Calculated properties

According to HISS, Zr3Ti3Ta2N2 (Fmmm) has an atomic volume of 16.1 Å3/atom. According to MACE-MPA-0 (machine-learned potential), Ni2CuIn2 (No. 164) ((0001) biaxial strain, ε = +1.5%) has an atomic volume of 16.7 Å3/atom. According to EAM (force field), Ti3Co2Al3 (P-62m) (remark: doubtful: it relaxed to a cell whose proportions differ from the given one's by over 8%) has an atomic volume of 16.3 Å3/atom. At the PET-MAD-S 1.6+D3(BJ) (machine-learned potential) level, BaSrTl2I6 (R3) (+1.5% uniaxial strain along [0001]) shows an atomic volume of 49.0 Å3/atom. At the HSE06 hybrid DFT level, Pd5AuSn3 (No. 193) (2.5 GPa) shows an atomic volume of 16.8 Å3/atom. According to SevenNet-l3i5 (machine-learned potential), VCo5Ga6 (No. 71) ((010) biaxial strain, ε = +3%) has an atomic volume of 12.5 Å3/atom. According to PET-OMAD-S (machine-learned potential), Sn2Pb2SSe3 (No. 156) (4.5 GPa) has an atomic volume of 29.8 Å3/atom. According to PET-MAD-S 1.6 (machine-learned potential), BaZnIn6 (No. 123) has an atomic volume of 27.5 Å3/atom. According to DFT (PBEsol), ScHOSe (No. 11) has an atomic volume of 14.0 Å3/atom. According to r2SCAN meta-GGA, Ba2Sb3AsP2 (No. 1) has an atomic volume of 31.3 Å3/atom. At the vdW-DF2 level, Ba2CdF6 (I4/mmm) shows an atomic volume of 17.4 Å3/atom. According to DFT (PBEsol), In4AlP2Sb3 (No. 5) has an atomic volume of 29.1 Å3/atom. At the rev-vdW-DF2 level, As4SO7 (P-1) (at 1.5 GPa) shows an atomic volume of 15.0 Å3/atom. At the MACE-MPA-0 (machine-learned potential) level, Y3As2Bi (No. 164) (P-3m1 ordering, 17% unlike pairs) shows an atomic volume of 27.0 Å3/atom. At the HSE06 hybrid DFT level, Sr4Pb3O10 (No. 139) shows an atomic volume of 15.4 Å3/atom. According to r2SCAN meta-GGA, PdIrNi2Ge2 (No. 187) has an atomic volume of 13.3 Å3/atom. At the SevenNet-0 (machine-learned potential) level, V4Ir4Zn3Cu (No. 107) shows an atomic volume of 13.4 Å3/atom. According to rev-vdW-DF2, C2F6Se (P21/m) (remark: doubtful: two programs disagree under rev-vdW-DF2) has an atomic volume of 14.2 Å3/atom. According to r2SCAN meta-GGA, AgZnNbO4 (No. 82) ((001) biaxial strain, ε = +0.75%) has an atomic volume of 16.5 Å3/atom. At the DFT (PBEsol) level, Nb3MoAl4 (No. 2) shows an atomic volume of 16.5 Å3/atom. According to DFT (PBEsol), Co9ZnGa2 (No. 123) ((001) biaxial strain, ε = -1.5%) has an atomic volume of 11.0 Å3/atom. According to SevenNet-0 (machine-learned potential), Rb2NbVS4 (P-6m2) has an atomic volume of 21.2 Å3/atom. According to r2SCAN meta-GGA, SnP2 (Pa-3) has an atomic volume of 21.1 Å3/atom. According to HSE06 hybrid DFT, Zn2SbFe3O8 (R-3m) has an atomic volume of 11.3 Å3/atom.